DFT (r2SCAN) run on Sc4MgIr2Ga (space group R-3m) finished: Sc 3d PDOS per atom integrated over occupied states = 1.9, band center ε_3d − EF of occupied Sc states = -2.21 eV, Ir 5d PDOS per atom integrated over occupied states = 8.1, band center ε_5d − EF of occupied Ir states = -2.86 eV, Ga 4s PDOS per atom integrated over occupied states = 1.3, band center ε_4s − EF of occupied Ga states = -6.74 eV
DFT (r2SCAN) run on TiNiIrAl (space group F-43m) finished: VB1–VB2 splitting in the spin channel of the VBM = 0.00 eV
r²SCAN+rVV10 run on RbSnSbTe3 (space group P21/m) finished: conduction-band density-of-states effective mass = 1.4 m₀, electron effective density of states (Nc) at 300 K = 4.3e+19 cm⁻³, energy offset of the second conduction band from the first = 0.24 eV, mh = 0.66 m₀, density of states effective mass of holes = 1.1 m₀, effective density of states in the valence band at 300 K = 3.1e+19 cm⁻³
DFT (r2SCAN) run on Nd3Zn11 (space group Immm) finished: C44 = 49.2 GPa, C55 = 28.0 GPa, C66 = 43.8 GPa
r²SCAN+U shifted to the HSE06 gap run on CrP4O12 (space group C2/c) finished: refractive index (589 nm, 3° from c) = 0.99, n (E ∥ b, λ = 589 nm) = 1.24, refractive index (589 nm, nearly ⊥ bc plane) = 1.74
DFT (r2SCAN) run on Cs2Li2HfS4 (space group C2/m) finished: electric field gradient Vzz at Cs = -10.4 ×10²¹ V/m², quadrupole asymmetry parameter for cesium = 0.18, modulus of the cesium nuclear quadrupole coupling e²Qq/h = 0.864 MHz, highest pure quadrupole resonance frequency of cesium = 0.185 MHz, electric field gradient Vzz at Li = -0.06 ×10²¹ V/m², quadrupole asymmetry parameter for lithium = 0.54
DFT (r2SCAN) run on Pb5Zr4TiO15 (PZT 80/20) (space group Cm) finished: energy separation ΔE to the next valence band = 0.12 eV
r²SCAN+U run on LiV4O10 (space group P1) finished: conduction-band density-of-states effective mass = 5.7 m₀, electron effective density of states (Nc) at 300 K = 3.4e+20 cm⁻³, energy offset of the next same-spin conduction band = 0.04 eV, mh = 21 m₀, density of states effective mass of holes = 15 m₀, effective density of states in the valence band at 300 K = 1.4e+21 cm⁻³